## Ba7BiSb2O2 [I4/mmm], neutral Ba vacancy (site 2 of 3), 24-atom cell, from the pure elements
PET-OMat-S (machine-learned potential) results
defect formation energy: 1.35 eV

## V3Mo3Sb2 [R32, no. 155], (10-10) slab, 4.1 Å film
PBEsol+DMFT results
largest long-lived d-shell local moment in the paramagnetic state: 0.315 μB
maximum instantaneous local moment of a d shell: 1.920 μB
quasiparticle mass renormalisation: 1.236

## Ca4Al3Si [Pmm2, no. 25], neutral interstitial aluminum, 32-atom cell, from the pure elements
SevenNet-0 (machine-learned potential) results
defect formation energy: 0.20 eV

## Ba4Rh2AuZn [P-6m2, no. 187], (11-20) slab, 11.3 Å film
r2SCAN+rVV10 results
surface formation energy: 0.64 J/m²

## Hf2TaNb3W2Si4 [Pm, no. 6]
r²SCAN results
mean atomic volume: 16.2 Å³/atom

## HfCuAl5 [P4/mmm, no. 123], zinc substituting for copper, 1 in 4
HSE06 results
DOS near E_F (about ±0.4 eV): 0.346 states/eV per atom

## TaNb3As4Se4 [C2, no. 5]
AM05 results
theoretical band gap: 0.00 eV

## GeSb2Te4 (GST124) [R3m, no. 160], chlorine substituting for tellurium (next to 6 Sb), 1 in 28
optB88-vdW results
remark: doubtful: it includes the strain energy of another functional's geometry
substitution energy: -0.66 eV